{"compound": "GaP (F-43m) with Ge on 6.25% of the P sites (1.5×10²¹ cm⁻³)", "system": "periodic array of neutral dopants, at the undoped r2SCAN lattice, no spin-orbit coupling", "method": "TASK on r2SCAN geometries", "remark": "not checked against measurements", "energy of the conduction valley at L relative to the band edge (undoped host) [eV]": 0.239, "change on doping in the energy of the conduction valley at L relative to the band edge [eV]": -0.016, "energy of the conduction valley at Γ relative to the band edge (undoped host) [eV]": 0.808, "change on doping in the energy of the conduction valley at Γ relative to the band edge [eV]": 0.037}
{"compound": "AlN(10-10), with one NH2 on each top Al and one H on each top N", "system": "O atom (in C3H10AlN2O; bonded to C and Al; accepting 2 H bonds from N) of the adsorbed product of the step N-AlMe(OiPr)* + N2H4 → N-Al(OiPr)(NHNH2)* + CH4 (earlier: AlMe2(OiPr) monomer binds at N-H and loses Me as CH4), coverage 1.08 per nm²", "method": "r2SCAN+rVV10", "remark": "the product may have lower forms", "bond length O-C [Å]": 1.41, "bond length O-Al [Å]": 1.79, "shortest hydrogen-bond length from H to its acceptor (accepted from N) [Å]": 1.96, "height above the adsorbate-free surface's top heavy atom [Å]": 0.8}
{"compound": "SiO2(101) (α-cristobalite, 4.9 single silanols/nm²)", "system": "band of the antisymmetric Si-C stretch of CH3 bonded to Si (mixed with the rock of CH3 bonded to Si; one mode per cell) at the reacting site before the step O-SiMe3* + InMe3 → O-InMe2* + SiMe4 (earlier: SiMe3(NMe2) binds at O-H and loses NMe2 as HNMe2), supercell cross-section 1.6 nm²", "method": "GGA-PBEsol", "mean length of the stretching bonds [Å]": 1.865}
{"compound": "monoclinic gallium sesquioxide", "system": "defect pair of substitutional Li on the Ga site and substitutional Zn on the Ga site (LiGa–ZnGa), charge 0, spin 1/2, on the Ga site with 4 O at a mean 1.84 Å and the Ga site with 4 O at a mean 1.84 Å, about C1 symmetry, nucleus: Li with 4 O at 1.85 to 2.11 Å, part of the defect, 1.93 Å from the atom with the most spin", "method": "HSE06 hybrid DFT", "principal ⁷Li hyperfine value (smallest in size) [MHz]": 1.93, "principal ⁷Li hyperfine value (middle in size) [MHz]": -4.82, "principal ⁷Li hyperfine value (largest in size) [MHz]": -5.79}
{"compound": "Al(C2H5)F2_ads → Al(C2H5)F_ads + F_ads on aluminum-terminated Ni2Al3(10-11)", "method": "optB88-vdW//rev-vdW-DF2", "remark": "this method puts whole depositions too far uphill", "reaction energy (each species adsorbed separately) [eV]": 0.43}
{"compound": "cubic elemental silicon", "space_group": "No. 227", "system": "Ga_i at the 90° Shockley partial, Burgers vector 1/6⟨112⟩, line along ⟨110⟩, glide plane (111), core structure: glide set, with the single-period reconstruction, one defect per 15.4 Å of line", "method": "HSE06 on r2SCAN geometries", "remark": "the same calculation in r2SCAN missed its lab check; the clean core has a lower form, which was corrected for", "binding energy to the dislocation (positive if they attract, Fermi level 0.1 eV above the valence band) [eV]": 0.92, "binding energy to the dislocation (positive if they attract, Fermi level 0.98 eV above the valence band) [eV]": 1.61}
{"compound": "Ti(CH2)Cl3 + OH abstraction channel of the gas-phase O + Ti(CH3)Cl3 reaction", "method": "PBE0-D3(BJ)//ωB97X-D3(BJ)", "remark": "the same calculation in ωB97M-V missed its lab check on transition metals' reaction enthalpies", "reaction enthalpy at 298 K [kJ/mol]": -19.8}
{"compound": "F interstitial in amorphous In-Ga-Zn-O (In:Ga:Zn = 1:1:2)", "system": "E_F at the CBM, referenced to ½F2", "method": "HISS", "remark": "a learned potential made the glass; not checked against measurements", "standard deviation over sites of the formation energy (charge -1) [eV]": 0.35}
{"compound": "gaseous IrMeCl3", "system": "name: trichloro(methyl)iridium", "method": "G0W0@ωB97X-D3(BJ)//ωB97X-D3(BJ)", "remark": "not checked against measurements", "binding energy of occupied level 19 (counted from the highest, with levels of like energy grouped) [eV]": 25.3}
{"compound": "C on As's site with added H near the interface of Al2O3 on As-terminated In0.5Ga0.5As(001)", "system": "3.8 Å deep in In0.5Ga0.5As, interface 1, top As-terminated In0.5Ga0.5As(001)/Al2O3 interface", "method": "r2SCAN meta-GGA", "remark": "one site in one model; this method missed its lab check", "C-H bond length (charge state 0) [Å]": 1.103, "harmonic C-H stretch wavenumber (charge state 0) [cm-1]": 2927, "anharmonic C-H stretch wavenumber (charge state 0) [cm-1]": 2780, "harmonic C-D stretch wavenumber (charge state 0) [cm-1]": 2149, "anharmonic C-D stretch wavenumber (charge state 0) [cm-1]": 2070}
{"compound": "ferroelectric Pca2_1 ZrO2(001) film sandwiched between Mo(110) electrodes under short-circuit conditions", "system": "8 cation planes thick, bcc Mo strained to fit the film, abrupt single-domain model, polarization counted from cubic fluorite, with 1/2 O removed for each outermost cation at its top interface, polarized toward the top interface", "method": "LDA on r2SCAN+rVV10 geometries", "remark": "not checked against measurements", "out-of-plane electric field in the film (negative if it opposes the polarization) [MV/cm]": -1.7}
{"compound": "2H-WS2 (P63/mmc) with Mn on 4.17% of the W sites (7.7×10²⁰ cm⁻³)", "system": "bulk layered crystal, periodic array of neutral dopants, at the undoped r2SCAN+rVV10 lattice, site symmetry mm2, no spin-orbit coupling", "method": "TASK on r2SCAN+rVV10 geometries", "remark": "not checked against measurements; another form is close in energy, and other methods may prefer it", "magnetic moment per dopant [μB]": 1, "magnetic moment on Mn [μB]": 2.51, "magnetic moment on Mn's neighbors [μB]": -0.49}